Calculated properties

Compound & Space group & Case & Theory & Remark & Result \\
\hline
LaHfPd2 & P4/mmm & - & r2SCAN+SOC & - & DOS near E$_{F}$ (about ±0.2 eV) 0.785 states/eV per atom \\
Hf$_{3}$Au & Pm$\bar{3}$n & - & LDA & - & DOS near E$_{F}$ (about ±0.2 eV) 0.989 states/eV per atom \\
Sc$_{2}$Zr$_{2}$CoNiZn$_{2}$ & I4mm & at 2 GPa & r²SCAN & doubtful: the average over energy may be far from the value at the Fermi level itself, and can even change the other way & DOS near E$_{F}$ (about ±0.2 eV) 0.756 states/eV per atom \\
Zn$_{3}$Al & P6$_{3}$/mmc & - & PBEsol+SOC & - & DOS near E$_{F}$ (about ±0.2 eV) 0.291 states/eV per atom \\
Zr$_{4}$V$_{2}$C$_{3}$ & P31m & on the lattice of Nb4V2C3 & r²SCAN & - & DOS near E$_{F}$ (about ±0.2 eV) 0.676 states/eV per atom \\
Sc$_{3}$NiGa$_{2}$Al$_{3}$ & P$\bar{6}$2m & - & HSE12s+SOC & - & DOS near E$_{F}$ (about ±0.2 eV) 0.233 states/eV per atom \\
Mn3Pb & P63/mmc & - & optB86b-vdW & - & DOS near E$_{F}$ (about ±0.2 eV) 1.425 states/eV per atom; spin polarization near E$_{F}$ 42.57 %; maximum atom-resolved spin moment 1.570 μB \\
ordered Hf$_{0.5}$Zr$_{1.5}$Cu & P4mm & - & LDA (VWN) & - & DOS near E$_{F}$ (about ±0.2 eV) 0.624 states/eV per atom \\
L12 Ni$_{3}$Sn & Pm$\bar{3}$m & +3% biaxial strain in the (001) plane & HSE12 & - & DOS near E$_{F}$ (about ±0.2 eV) 0.276 states/eV per atom; average v$_{F}$ 3.128 10⁵ m/s; energy relative to the unstrained structure 16.28 meV atom⁻¹; mean in-plane stress σ$_{∥}$ (positive = tensile) 6.456 GPa \\
tungsten diarsenide (WAs$_{2}$) & C2/m & +1% biaxial strain in the (001) plane & GGA-PBEsol & - & DOS near E$_{F}$ (about ±0.2 eV) 0.406 states/eV per atom; energy relative to the unstrained structure 3.191 meV atom⁻¹; mean in-plane stress σ$_{∥}$ (positive = tensile) 2.899 GPa \\
LaInSi$_{2}$ & P$\bar{3}$m1 & -4.5% biaxial strain in the (11-20) plane & r2SCAN+SOC & - & DOS near E$_{F}$ (about ±0.2 eV) 0.307 states/eV per atom; energy relative to the unstrained structure 37.81 meV atom⁻¹; mean in-plane stress σ$_{∥}$ (positive = tensile) -5.740 GPa \\
rutile vanadium dioxide & - & -0.75% biaxial strain in the (110) plane & rev-vdW-DF2 & - & DOS near E$_{F}$ (about ±0.2 eV) 0.515 states/eV per atom; spin polarization near E$_{F}$ 84.08 %; maximum atom-resolved spin moment 1.031 μB \\